Calculated properties

When Ca2IrGaN (P4/mmm) is calculated with DFT-PBEsol, the cell volume per atom is 18 A^3/atom.
When NbFe2 (No. 139) is calculated with optB88-vdW, the cell volume per atom is 14 A^3/atom.
We ran MACE-MPA-0 (machine-learned potential) on D022-Mn3Ga (I4/mmm) and found that its cell volume per atom is 13 A^3/atom.
We ran OFR2 on Hg2SnGeP4 (No. 82) and found that its cell volume per atom is 24 A^3/atom.